crystal; case; theory; remark; result
(101) face of alpha-cristobalite SiO2 carrying 4.9 hydroxyls per square nanometre as single silanols; "C atom (in C6H17HfN2; bonded to 3 H and N; 3.9 Å above the adsorbate-free surface's top heavy atom) of the adsorbed product of the step O-Hf(NEtMe)3* + H2 → O-HfH(NEtMe)2* + HNEtMe (earlier: Hf(NEtMe)4 binds at O-H and loses NEtMe as HNEtMe), areal coverage of 0.61 per square nanometer"; r2SCAN ΔSCF on r2SCAN+rVV10 geometries; "its lab check passed, but had no case like this; the product may have lower forms"; core-level C 1s binding energy (from the vacuum level of the adsorbate-free surface, calibrated to one measured line) 290.69 eV
bare Cu(111); "C atom (in C6H15InN; bonded to 2 H, C and In) of reacted (3-dimethylaminopropyl)dimethylindium (split into C6H15InN (on Cu) and CH3 (on Cu)), coverage 1.14 per nm²"; r2SCAN ΔSCF on r2SCAN+rVV10 geometries; "its lab check passed, but had no case like this; other products may be lower"; core-level C 1s binding energy (from the Fermi level, calibrated to one measured line) 283.60 eV
hydroxylated α-Al2O3 (0001) facet with bridge-bonded OH at a surface concentration of 15.3/nm²; "C atom (in C8H11O2Si; bonded to 2 C and Si) of the adsorbed product of the step O-H* + SiPh(OMe)3 → O-SiPh(OMe)2* + MeOH, areal coverage of 0.73 per square nanometer"; HSE06 ΔSCF on r2SCAN+rVV10 geometries; "its lab check passed, but had no case like this; the product may have lower forms"; core-level C 1s binding energy (from the vacuum level of the adsorbate-free surface, calibrated to one measured line) 288.88 eV
amorphous Si3N4 with 4.3 NH2 and 4.3 NH per nm²; "C atom (in C3H9Si; bonded to 3 H and Si; one of 3 alike) of the adsorbed product of the step N-H* + SiMe3(NMe2) → N-SiMe3* + HNMe2, coverage 0.86 per nm²"; PBEsol ΔSCF on r2SCAN+rVV10 geometries; "its lab check passed, but had no case like this; one small patch, and a learned potential made the glass; the surface is metastable, as it has a lower form; the product may have lower forms"; core-level C 1s binding energy (from the vacuum level of the adsorbate-free surface, calibrated to one measured line) 288.37 eV
hydroxylated m-ZrO2(-111) at a bridging OH coverage of 4.5 nm⁻²; "C atom (in C4H9S; bonded to 3 H and C) of reacted BuSH (split into C4H9S (on Zr) and H (on O)), areal coverage of 0.75 per square nanometer"; r2SCAN ΔSCF on r2SCAN+rVV10 geometries; "its lab check passed, but had no case like this; other products may be lower"; core-level C 1s binding energy (from the vacuum level of the adsorbate-free surface, calibrated to one measured line) 289.16 eV
Si(100)-(2×1), with one F on each dimer atom; "C atom (in CH3; bonded to 3 H, and to Si of the surface) of reacted InMe3 (split into C2H6FIn (with F from the slab, with no bond to the surface) and CH3 (on Si)), coverage 0.85 per nm²"; r2SCAN ΔSCF on r2SCAN+rVV10 geometries; "its lab check passed, but had no case like this; other products may be lower"; core-level C 1s binding energy (from the vacuum level of the adsorbate-free surface, calibrated to one measured line) 290.09 eV
clean NiSi(010) slab (Miller indices referred to the Pnma cell with b shortest); "C atom (in CH3; bonded to 3 H, and to Si of the surface; 1.9 Å above the adsorbate-free surface's top heavy atom) of reacted GaMe3 (split into CH3Ga (on Ni and Si) and 2 × CH3 (on Si)), areal coverage of 0.89 per square nanometer"; PBEsol ΔSCF on r2SCAN+rVV10 geometries; "its lab check passed, but had no case like this; the thin slab distorts; the surface is metastable, as it has a lower form; other products may be lower"; core-level C 1s binding energy (from the Fermi level, calibrated to one measured line) 283.56 eV
pristine CoSi2(111) terminated by a complete Si–Co–Si triple layer; "C atom (in C2H5; bonded to 3 H and C; one of 2 alike) of reacted AlEt3 (split into C2H5Al (on Co and Si) and 2 × C2H5 (on Si)), areal coverage of 0.91 per square nanometer"; PBEsol ΔSCF on r2SCAN+rVV10 geometries; "its lab check passed, but had no case like this; other products may be lower"; core-level C 1s binding energy (from the Fermi level, calibrated to one measured line) 284.20 eV
bare amorphous InGaZnO4; "C atom (in C5HF6O2; bonded to H and 2 C) of reacted hexafluoroacetylacetone (enol) (split into C5HF6O2 (on In and Zn) and H (on O)), coverage 0.86 per nm²"; HSE06 ΔSCF on r2SCAN+rVV10 geometries; "its lab check passed, but had no case like this; one small patch, and a learned potential made the glass; other products may be lower"; core-level C 1s binding energy (from the vacuum level of the adsorbate-free surface, calibrated to one measured line) 291.10 eV
Ir(111) surface with a 1/4 ML (2×2) oxygen overlayer in fcc hollow sites; C atom (bonded to H and 2 C, and to Ir of the surface) of intact adsorbed acetylacetone (enol), areal coverage of 0.98 per square nanometer; RPBE ΔSCF on r2SCAN+rVV10 geometries; "its lab check passed, but had no case like this; a bond of the surface opens"; core-level C 1s binding energy (from the Fermi level, calibrated to one measured line) 283.45 eV
OH-terminated m-HfO2(-111) (terminal OH: 2.3 nm⁻², bridging OH: 2.3 nm⁻²); "C atom (bonded to 2 H and 2 C; one of 2 alike) of intact adsorbed BuSH, areal coverage of 0.76 per square nanometer"; r2SCAN ΔSCF on r2SCAN+rVV10 geometries; its lab check passed, but had no case like this; core-level C 1s binding energy (from the vacuum level of the adsorbate-free surface, calibrated to one measured line) 289.89 eV
clean Ru(0001) surface; C atom (bonded to 2 F, and to 2 Ru of the surface) of intact adsorbed CF2, areal coverage of 0.99 per square nanometer; PBEsol ΔSCF on r2SCAN+rVV10 geometries; its lab check passed, but had no case like this; core-level C 1s binding energy (from the Fermi level, calibrated to one measured line) 286.71 eV
bare NiAl(110); "C atom (bonded to 3 H and N; C-N 1.47 Å; one of 6 alike) of intact adsorbed Ti(NMe2)4, coverage 1.08 per nm²"; r2SCAN ΔSCF on r2SCAN+rVV10 geometries; its lab check passed, but had no case like this; core-level C 1s binding energy (from the Fermi level, calibrated to one measured line) 285.41 eV
pristine TiN (100) facet; C atom (bonded to H, 2 C and Pt) of intact adsorbed Pt(MeCp)Me3, areal coverage of 0.86 per square nanometer; RPBE ΔSCF on r2SCAN+rVV10 geometries; "its lab check passed, but had no case like this; partly dissociated, with a bond stretched by over 18%"; core-level C 1s binding energy (from the Fermi level, calibrated to one measured line) 284.35 eV
bare (001) surface of C54-TiSi2; "C atom (bonded to 3 H and C; 3.4 Å above the adsorbate-free surface's top heavy atom) of intact adsorbed AlEt3, areal coverage of 0.64 per square nanometer"; RPBE ΔSCF on r2SCAN+rVV10 geometries; "its lab check passed, but had no case like this; the thin slab distorts; the surface is metastable, as it has a lower form"; core-level C 1s binding energy (from the Fermi level, calibrated to one measured line) 285.06 eV
clean Mo(110) surface; "C atom (bonded to H and 2 C, and to 2 Mo of the surface; one of 2 alike) of intact adsorbed Mo(C6H6)2, areal coverage of 0.89 per square nanometer"; PBEsol ΔSCF on r2SCAN+rVV10 geometries; "its lab check passed, but had no case like this; partly dissociated, with a bond stretched by over 18%; at best metastable, as a reacted form is lower"; core-level C 1s binding energy (from the Fermi level, calibrated to one measured line) 284.37 eV
pristine RuAl (110) facet; "C atom (in C4H4S; bonded to H and C, and to Al and 2 Ru of the surface) of reacted thiophene (rearranged), areal coverage of 1.00 per square nanometer"; PBEsol ΔSCF on r2SCAN+rVV10 geometries; "its lab check passed, but had no case like this; other products may be lower"; core-level C 1s binding energy (from the Fermi level, calibrated to one measured line) 283.85 eV